DFT results

- S at the asymmetric 104° grain boundary (2 -3 5)/(-1 0 -1) in MnP-type NiSi, most stable arrangement found, 3.16 solute atoms per nm²: RPBE (remark: not checked against measurements; the solute changed the boundary's structure; a lower structure may exist) average segregation energy per impurity atom with respect to its preferred site in bulk NiSi (negative = favourable) -2.92 eV